Calculated properties

[HSE06 on r2SCAN geometries] low-density amorphous structure of InGaZnO4 at 4.75 grams per cubic centimetre, O atom (bonded to 2 In and 1 Ga; 3.81 Å from the defect) at interstitial H (charge -1; as H on metal; nearest metals In at 1.7 Å, Ga at 2.8 Å, Ga at 3.5 Å and Zn at 3.7 Å) (remark: such values missed their lab check; a learned potential made the glass; usually not the lowest form at this charge): ¹⁷O quadrupole coupling constant (C_Q) = 6.12 MHz
[LAK on r2SCAN geometries] a-In–Ga–Zn–O with cation ratio In:Ga:Zn = 2:1:2, O atom (bonded to 1 In and 3 Zn; 3.20 Å from the defect) at interstitial H (charge +1; as a hydroxyl; nearest metals Ga at 2.4 Å, In at 2.4 Å, In at 2.7 Å, Zn at 2.8 Å and Zn at 3.0 Å) (remark: such values missed their lab check; a learned potential made the glass): ¹⁷O quadrupole coupling constant (C_Q) = -2.43 MHz
[HSE06 on r2SCAN geometries] a-InZnO (In:Zn = 1:1), O atom (bonded to 3 In and 1 Zn at 1.98 to 2.17 Å), pristine, quenched model 3 (remark: such values missed their lab check; a learned potential made the glass): ¹⁷O quadrupole coupling constant (C_Q) = 2.09 MHz
[HSE06 on r2SCAN geometries] a-In–Ga–Zn–O with cation ratio In:Ga:Zn = 4:2:3, O atom (bonded to 3 In and 1 Ga; to 2 In and 1 Ga without the defect; 2.43 Å from the defect) at interstitial H (charge -1; as H on metal; nearest metals In at 1.9 Å, Ga at 2.0 Å, Ga at 2.1 Å, Ga at 2.8 Å and Zn at 3.4 Å) (remark: such values missed their lab check; a learned potential made the glass; usually not the lowest form at this charge): ¹⁷O quadrupole coupling constant (C_Q) = -4.78 MHz
[r²SCAN] a-In–Ga–Zn–O with cation ratio In:Ga:Zn = 1:4:1, O atom (bonded to 3 Ga at 1.89 to 1.97 Å), pristine, quenched model 2 (remark: such values missed their lab check; a learned potential made the glass): ¹⁷O quadrupole coupling constant (C_Q) = 3.47 MHz, EFG asymmetry parameter η = 0.38
[HSE06 on r2SCAN geometries] a-In–Ga–Zn–O with cation ratio In:Ga:Zn = 2:1:1, O atom (bonded to 1 In and 3 Zn; 3.16 Å from the defect) at an O vacancy (charge +2; the missing O was bonded to 3 In and 1 Zn; nearest metals In at 2.4 Å, Zn at 2.5 Å, In at 2.6 Å, In at 2.6 Å and In at 3.4 Å) (remark: such values missed their lab check; a learned potential made the glass): ¹⁷O quadrupole coupling constant (C_Q) = -4.16 MHz
[LAK on r2SCAN geometries] a-InZnO (In:Zn = 1:3), O atom (bonded to 2 In and 2 Zn at 1.98 to 2.18 Å), pristine, quenched model 2 (remark: such values missed their lab check; a learned potential made the glass): ¹⁷O quadrupole coupling constant (C_Q) = 3.10 MHz
[LAK on r2SCAN geometries] a-InGaO (In:Ga = 1:5), O atom (bonded to 2 In and 2 Ga; 3.83 Å from the defect) at interstitial H (charge +1; as a hydroxyl; nearest metals Ga at 2.3 Å, Ga at 2.4 Å, Ga at 2.5 Å, In at 3.1 Å and In at 3.2 Å) (remark: such values missed their lab check; a learned potential made the glass): ¹⁷O quadrupole coupling constant (C_Q) = -2.48 MHz
[HSE06 on r2SCAN geometries] a-GaZnO (Ga:Zn = 5:1), O atom (bonded to 3 Ga and 1 Zn; 2.59 Å from the defect) at an O vacancy holding one H (charge -1; as H on metal; the missing O was bonded to 3 Ga; nearest metals Ga at 1.5 Å, Ga at 1.7 Å, Ga at 2.1 Å, Ga at 3.2 Å and Ga at 3.4 Å) (remark: such values missed their lab check; a learned potential made the glass; metals trap two of the electrons, and in HSE06 such forms are almost never as stable as charge +1): ¹⁷O quadrupole coupling constant (C_Q) = 1.41 MHz
[r²SCAN] a-In–Ga–Zn–O with cation ratio In:Ga:Zn = 1:3:6, O atom (bonded to 1 In, 1 Ga and 1 Zn; to 1 Ga and 2 Zn without the defect; 3.73 Å from the defect) at an O vacancy (charge +2; the missing O was bonded to 1 Ga and 3 Zn; nearest metals Zn at 2.0 Å, Zn at 2.5 Å, Zn at 2.7 Å, Ga at 2.8 Å and Ga at 3.1 Å) (remark: such values missed their lab check; a learned potential made the glass; includes a lasting rearrangement of the glass): ¹⁷O quadrupole coupling constant (C_Q) = 4.05 MHz, EFG asymmetry parameter η = 0.77
[r²SCAN] a-InGaO (In:Ga = 1:1), O atom (bonded to 3 In and 1 Ga at 1.85 to 2.55 Å), pristine, quenched model 1 (remark: such values missed their lab check; a learned potential made the glass): ¹⁷O quadrupole coupling constant (C_Q) = 2.67 MHz, EFG asymmetry parameter η = 0.63
[LAK on r2SCAN geometries] a-In–Ga–Zn–O with cation ratio In:Ga:Zn = 1:3:2, O atom (bonded to 2 In, 1 Ga and 1 Zn at 1.87 to 2.36 Å), pristine, quenched model 5 (remark: such values missed their lab check; a learned potential made the glass): ¹⁷O quadrupole coupling constant (C_Q) = -2.68 MHz
[HSE06 on r2SCAN geometries] amorphous In2O3, O atom (bonded to 4 In; 2.71 Å from the defect) at an O vacancy holding one H (charge +1; as H on metal; the missing O was bonded to 4 In; nearest metals In at 2.0 Å, In at 2.1 Å, In at 2.4 Å, In at 2.4 Å and In at 3.7 Å) (remark: such values missed their lab check; a learned potential made the glass): ¹⁷O quadrupole coupling constant (C_Q) = 2.21 MHz
[LAK on r2SCAN geometries] a-In–Ga–Zn–O with cation ratio In:Ga:Zn = 3:1:1, O atom (bonded to 3 In at 2.05 to 2.11 Å), pristine, quenched model 1 (remark: such values missed their lab check; a learned potential made the glass): ¹⁷O quadrupole coupling constant (C_Q) = 5.58 MHz
[LAK on r2SCAN geometries] amorphous In-Zn oxide (In:Zn = 1:5), O atom (bonded to 1 In and 4 Zn; to 4 Zn without the defect; 3.43 Å from the defect) at an O vacancy holding one H (charge -1; as H on metal; the missing O was bonded to 4 Zn; nearest metals Zn at 1.8 Å, Zn at 1.9 Å, Zn at 2.4 Å, Zn at 2.6 Å and Zn at 3.2 Å) (remark: such values missed their lab check; a learned potential made the glass; it may ionize in a larger cell; metals trap two of the electrons, and in HSE06 such forms are almost never as stable as charge +1): ¹⁷O quadrupole coupling constant (C_Q) = 1.22 MHz
[r²SCAN] a-In–Ga–Zn–O with cation ratio In:Ga:Zn = 10:1:1, O atom (bonded to 2 In and 1 Ga; 3.65 Å from the defect) at an O vacancy (charge +2; the missing O was bonded to 3 In; nearest metals In at 1.7 Å, In at 2.3 Å, In at 2.4 Å, In at 3.1 Å and In at 3.3 Å) (remark: such values missed their lab check; a learned potential made the glass; includes a lasting rearrangement of the glass; the sign means little, as η is near 1): ¹⁷O quadrupole coupling constant (C_Q) = 4.89 MHz, EFG asymmetry parameter η = 0.91
[LAK on r2SCAN geometries] a-In–Ga–Zn–O with cation ratio In:Ga:Zn = 5:1:3, O atom (bonded to 2 In and 1 Ga; 3.85 Å from the defect) at interstitial H (charge -1; as a hydroxyl; nearest metals Zn at 2.4 Å, Ga at 2.5 Å, In at 2.6 Å, In at 2.7 Å and In at 2.8 Å) (remark: such values missed their lab check; a learned potential made the glass; metals trap two of the electrons, and in HSE06 such forms are almost never as stable as charge +1): ¹⁷O quadrupole coupling constant (C_Q) = 4.07 MHz
[LAK on r2SCAN geometries] amorphous In-Ga-Zn oxide (In:Ga:Zn = 1:1:4), O atom (bonded to 2 In, 1 Ga and 1 Zn; 2.95 Å from the defect) at an O vacancy (charge 0; the missing O was bonded to 1 In and 3 Zn; nearest metals Zn at 1.5 Å, Zn at 1.7 Å, Zn at 1.8 Å, In at 2.3 Å and Zn at 3.3 Å) (remark: such values missed their lab check; a learned potential made the glass): ¹⁷O quadrupole coupling constant (C_Q) = 1.93 MHz
[HSE06 on r2SCAN geometries] a-In–Ga–Zn–O with cation ratio In:Ga:Zn = 2:2:1, O atom (bonded to 3 Ga at 1.86 to 1.89 Å), pristine, quenched model 4 (remark: such values missed their lab check; a learned potential made the glass): ¹⁷O quadrupole coupling constant (C_Q) = 4.35 MHz